First-principles data

r2SCAN predicts that the (100) surface of cubic Mg7O32PbSc16 in #215 has a surface energy σ of 1.13 J/m².
r2SCAN+rVV10 gives rhombohedral Ge3SbTe5Tl in #160 an E_form of -0.11 eV/atom.
r2SCAN predicts that ScZr3Sb2 in P4/nmm has a V/N of 22.8 Å³ per atom.
r2SCAN+rVV10 gives monoclinic CdCu2Se3SiTe in #8 a shear modulus of elasticity of 25 GPa and an E of 66 GPa.
r2SCAN+rVV10 gives the (100) surface of sodium niobate (phase Q) a valence band maximum below the vacuum level of 5.52 eV.
r2SCAN gives the (103) surface of ThOs2Ge2 in I4/mmm a surface energy σ of 1.53 J/m².
r2SCAN predicts that the (116) surface of TiBe4 in I4/mmm has a work function φ of 3.73 eV.
r2SCAN+rVV10 predicts that orthorhombic MnS4Y2 in #36 has a flatness of the Wulff polyhedron of 1.051 and an average surface energy γ_avg of the Wulff particle of 0.84 J/m².
r2SCAN predicts that the (001) surface of tetragonal AgCd2InSe4 in #121 has a surface energy σ of 0.43 J/m².
r2SCAN gives the (001) surface of triclinic InLi3Nb8O22 in #1 a surface energy σ of 0.91 J/m².
LDA gives orthorhombic HfN5Sc4 in #71 an E_form of -2.33 eV/atom.
HSE06 predicts that trigonal AlGeO3 in #162 has a computed VBM–CBM gap of 5.04 eV.